Computed values

| Crystal | Symmetry | System | Theory | Result |
|---|---|---|---|---|
| chalcopyrite silver gallium selenide | I-42d, no. 122 | - | DD-r²SCANH with spin-orbit coupling | DD-r2SCANH minimum direct gap minus fundamental gap 0.00 eV |
| Ga2AlSe2S2 | P-3m1 | (0001) surface | r²SCAN+rVV10 | VBM depth below vacuum (semi-local functional) 7.45 eV; electron affinity at the semilocal level 5.62 eV |
| cubic calcium hexaborate | P2<sub>1</sub>3, no. 198 | - | r²SCAN | elastic shear modulus 37 GPa; modulus of elasticity 98 GPa |
| monoclinic Ag<sub>23</sub>CuS<sub>8</sub>Br<sub>8</sub>(010) surface | Cm, no. 8 | - | r²SCAN | surface energy per unit area 0.29 J/m^2 |
| tetragonal magnesium fluoride | I4<sub>1</sub>/amd, no. 141 | - | r²SCAN+rVV10 | area-averaged γ of the equilibrium crystal shape (ECS) 0.75 J/m^2; Wulff area ratio A<sub>hkl</sub>/A<sub>total</sub> for the dominant form 75 %; particle flatness (Wulff model) 1; particle elongation (Gibbs–Wulff construction) 1.05; particle sphericity from the Wulff construction 0.90; E<sub>f</sub> of a 5 nm nanoparticle -3.749 eV/atom |
| cubic Be<sub>27</sub>TeS<sub>26</sub>(110) surface | F-43m, no. 216 | - | r²SCAN | surface energy per unit area 0.65 J/m^2 |
| orthorhombic Sc<sub>2</sub>B<sub>3</sub>C(010) surface | Imm2, no. 44 | - | r²SCAN | WF 3.84 eV |
| orthorhombic Ba<sub>10</sub>Sr<sub>6</sub>La<sub>4</sub>Cu<sub>5</sub>O<sub>10</sub>N<sub>10</sub> | Immm, no. 71 | - | GGA-PBEsol | bulk modulus 75 GPa |
| monoclinic Mo<sub>4</sub>N<sub>5</sub> | C2/m, no. 12 | - | r²SCAN | total magnetic moment per atom 0.00 μB per atom |
| tetragonal NaLi<sub>4</sub>Mg<sub>4</sub>Zn<sub>5</sub>BeAl<sub>5</sub>Te<sub>20</sub> | I-4, no. 82 | - | r²SCAN | total magnetic moment per atom 0.00 μB per atom |
| hexagonal Zn<sub>4</sub>In<sub>2</sub>O<sub>7</sub> | P6<sub>3</sub>/mmc, no. 194 | - | DD-r²SCANH with spin-orbit coupling | calculated energy band gap 3.00 eV |
| Sc2MoO6 | P2/c | - | r²SCAN | total magnetic moment per atom 0.00 μB per atom |
| ThSiPO2N3 | P21/c | - | r²SCAN | formation energy -2.10 eV/atom |
| orthorhombic RhIrP(100) surface | Pnma, no. 62 | - | r²SCAN | WF 5.02 eV |
| monoclinic RbYSn<sub>2</sub>O<sub>6</sub> | P2<sub>1</sub>/c, no. 14 | - | r²SCAN+rVV10 | elastic shear modulus 51 GPa; modulus of elasticity 133 GPa |
| PbICl | Pnma | - | r²SCAN+rVV10 | elastic shear modulus 12 GPa; modulus of elasticity 32 GPa |
| rhombohedral PbLu<sub>15</sub>Ti<sub>16</sub>O<sub>56</sub> | R-3m, no. 166 | - | HSE06 | calculated energy band gap 1.73 eV |
| rhombohedral K<sub>4</sub>YSb<sub>3</sub>Te<sub>8</sub> | R-3m, no. 166 | - | r²SCAN+rVV10 | volume 34.7 A^3/atom |
| monoclinic Mn<sub>3</sub>FeTa<sub>2</sub>N<sub>6</sub> | P2<sub>1</sub>, no. 4 | - | r²SCAN | volume 12.7 A^3/atom |
| hexagonal CaAu<sub>3</sub>Cd<sub>2</sub> | P6<sub>3</sub>/mmc, no. 194 | - | r²SCAN | volume 21.0 A^3/atom |
| orthorhombic YRu<sub>5</sub>Al<sub>7</sub> | Imm2, no. 44 | - | GGA-PBEsol | bulk modulus 164 GPa |
| Ti3Si2N6 | R-3m | - | r²SCAN | elastic shear modulus 90 GPa; modulus of elasticity 215 GPa |
| rhombohedral Pd<sub>3</sub>Te<sub>2</sub> | R32, no. 155 | - | r²SCAN | formation energy -0.40 eV/atom |
| BeSnP2 | I-42d | - | r²SCAN+rVV10 | total magnetic moment per atom 0.00 μB per atom |